Cu₃Sc₃SeS₅ in P31m, No. 157 | hybrid DFT (HSE06) | ΔHf: -1.48 eV atom⁻¹